According to r2SCAN meta-GGA, Au on In's site in bixbyite In2O3 (space group Ia-3) (on the In site with 6 O neighbours at a mean 2.18 Å, net spin 0 μB at charge +2 and 1 μB at charge +1) (remark: one charge is never the lowest (negative U); the host also self-traps holes; from an extrapolated curve; such barriers missed their lab check, and real ones can be far lower) has a Marcus barrier for hole capture in charge state +1 of 0.01 eV.
At the r2SCAN meta-GGA level, a Sn–La defect pair (Sn_Hf–La_Hf) in monoclinic HfO2 (space group P2_1/c, monoclinic) (in its lowest form at each charge) (remark: the pair may not be bound; not checked against measurements) shows a relaxation volume at charge -3, Fermi level at the top of the valence band of 35.5 Å³, a relaxation volume (charge state -3, electron reservoir at the CBM) of 32.9 Å³, a change in formation energy per unit tensile biaxial strain in the (001) plane for charge state -3 with the Fermi level at the valence band maximum of -442 meV/% and a ∂E_form/∂ε for [100] uniaxial loading with free lateral relaxation, tensile strain positive, charge -3, Fermi energy at the VBM of -296 meV/%.
According to TASK on r2SCAN geometries, niobium-doped cubic SrTiO3 (space group Pm-3m), 6.25% Ti-site substitution, 1.0×10²¹ cm⁻³ (periodic array of neutral dopants, at the undoped r2SCAN lattice, no spin-orbit coupling) (remark: the same calculation in HSE06 missed its lab check; forms that distort the whole host were lower) has a theoretical ΔE_g on doping (host-like band edges) of 0.108 eV.
At the RPBE//rev-vdW-DF2 level, the reaction CH3CH(CH3)OH* → CH3CH(CH3)O* + H* on Ru(0001) precovered with 2.9 tmm per nm² (1.02 nm² cell, tmm: trimethylenemethane) (remark: it binds differently on the clean surface) shows a TS energy shift, covered minus clean surface, gas-referenced of 1.53 eV.
According to HSE06 on r2SCAN geometries, a Zn atom (bonded to 4 O; 3.31 Å from the defect) at an O vacancy holding one H (charge -1; as H on metal; the missing O was bonded to 4 In; nearest metals In at 1.7 Å, In at 1.8 Å, In at 2.2 Å, In at 2.4 Å and Zn at 3.2 Å) in amorphous InGaZnO_x (In/Ga/Zn molar ratio 5/1/3) (remark: such values missed their lab check; a learned potential made the glass; it may ionize in a larger cell; metals trap two of the electrons, and in HSE06 such forms are almost never as stable as charge +1) has a ⁶⁷Zn quadrupolar coupling constant C_Q of 14.7 MHz.
At the PBEsol ΔSCF on r2SCAN+rVV10 geometries level, a surface Ge atom (bonded to 3 Ge, and to N of the adsorbate; 0.7 Å below the adsorbate-free surface's top heavy atom) beside intact adsorbed NH3 on bare Ge(100), with buckled dimers (p(2×2)) (coverage 0.78 per nm²) (remark: a 3p hole stands in for the 3d one) shows a binding energy E_b of the germanium 3d5/2 level with respect to the vacuum level of the surface without adsorbates (calibrated to one measured line) of 34.24 eV and a Ge 3d5/2 relative binding energy (substrate line set to zero) of 0.42 eV.
According to HSE06 ΔSCF on r2SCAN geometries, a substitutional As impurity at the Ga site in GaP (charge +2, atom: P with 1 As at 2.35 Å and 3 Ga at 2.42 Å, 2.4 Å from the defect) (remark: such values missed their lab check, which had only other elements; metastable, as the same atoms form a lower defect; one k-point can split like atoms by about 0.3 eV) has a change in phosphorus 2p binding energy from its perfect-crystal value of 1.43 eV.
According to transition-state theory on r2SCAN+rVV10, the reaction Si-O + CH3OH → Si-OCH3 + H-O of one molecule with one Si-O bond in a-SiOC (9 at.% C, H-free, Si42C10O64 supercell) (at one 1.68 Å bond picked for a low product, with the attacked Si bonded to 3 O and 1 C, and the leaving O to 2 Si at an angle of 125° to the bond) (remark: not checked against measurements; the glass is a bond-switching model; no tunnelling or back reaction) has a common logarithm of the preexponential factor A in s⁻¹ (T = 900 °C, zero-point contribution included) of 12.5.
According to HSE06 hybrid DFT, a substitutional Pd impurity at the Al site in AlN (charge -2, spin 1/2, about Cs symmetry, nucleus: Al with 4 N at 1.89 Å, 5.04 Å from the atom with the most spin) (remark: the isotropic part lacks core polarization) has a principal ²⁷Al hyperfine coupling of smallest magnitude of 9.18 MHz, an intermediate-magnitude principal component of A(²⁷Al) of 9.19 MHz and an aluminum-27 A-tensor principal value with the largest magnitude of 12.2 MHz.
At the r2SCAN+rVV10//rev-vdW-DF2 level, the surface reaction RuCl4* + H* ⟶ RuCl3* + HCl* on the Al/Ru-terminated RuAl(110) slab (remark: this method puts whole depositions too far uphill; the slab's lower magnetic state isn't used) shows a Δ_rE for separately adsorbed species of 2.15 eV.
At the DD-r2SCAN level, an Y–Si defect pair (Y_La–Si_La) in hexagonal La2O3 (space group P-3m1, trigonal) (in its lowest form at each charge) (remark: not checked against measurements) shows a minimum eigenvalue of the elastic dipole tensor P(q = +1), electron chemical potential at the VBM (positive for a defect that expands the host) of -20.3 eV, an elastic dipole tensor, middle principal component, q = +1, E_F at VBM, positive if the defect expands the lattice of -18.2 eV and a maximum eigenvalue of the elastic dipole tensor P_ij for q = +1 and E_F = E_VBM (positive = expansive) of 1.6 eV.
At the HSE06 (partly with r2SCAN force constants) + T-matrix and Boltzmann transport level, a substitutional Mo impurity at the Si site in 4H-SiC (space group P6_3mc, hexagonal) (4H polytype, quasi-cubic (k) Si site, charge +1, 1 unpaired electron, no free-carrier scattering, 1e20 defects/cm³, averaged over directions) (remark: the same calculation in r2SCAN missed its lab check on dopants that give free carriers; the defect's scattering is probably a little low; leaves out scattering by the defect's spin or reorientation; rough, as its electronic state depends on the k-points; the force constants are rough) shows a k_L (T = 200 K) of 254 W/(m·K), a k_L (T = 400 K) of 125 W/(m·K) and a k_L (T = 600 K) of 87.8 W/(m·K).
According to harmonic transition-state theory on r2SCAN+rVV10//rev-vdW-DF2, the surface reaction CHCHCCHCHCHC_ads → CCHCHCHC_ads + C2H2_ads over Rh(100) (remark: the same calculation in rev-vdW-DF2 missed its lab check on barriers) has a 200 °C forward rate constant, log10(k/s⁻¹) of 1.5, a 300 °C forward rate constant, log10(k/s⁻¹) of 3.6, a 400 °C forward rate constant, log10(k/s⁻¹) of 5.0 and a log10 of the backward rate constant in site⁻¹ s⁻¹ at 300 °C and unit coverages of -0.3.
According to rev-vdW-DF2, NH3* + I* ⟶ NH2* + HI* on the mixed Ni-Si termination of NiSi(010) with axes b < a < c (remark: this method missed its lab check) has an E_TS − E_IS, with the reactants adsorbed separately as the initial state of 1.59 eV.
At the ωB97X-D3(BJ) level, the transition state for gas-phase ligand exchange between SiBr3CH3 and Al(CH3)3 to give SiBr2(CH3)2 and Al(CH3)2Br (singlet path) shows a forming Al–Br bond length of 2.44 angstrom and a Mayer's bond order for the nascent aluminum-bromine bond of 0.56.
At the HSE06 on r2SCAN geometries level, a Ga atom (bonded to 4 O; to 5 O without the defect; 2.37 Å from the defect) at an O vacancy holding one H (charge +1; as H on metal; the missing O was bonded to 2 Ga and 1 Zn; nearest metals Ga at 2.1 Å, Zn at 2.3 Å, Ga at 2.4 Å, Ga at 3.0 Å and Zn at 3.2 Å) in amorphous Ga-Zn oxide (Ga:Zn = 1:2) (remark: such values missed their lab check; a learned potential made the glass; includes a lasting rearrangement of the glass) shows a C_Q (e²qQ/h) of ⁷¹Ga of 32.7 MHz.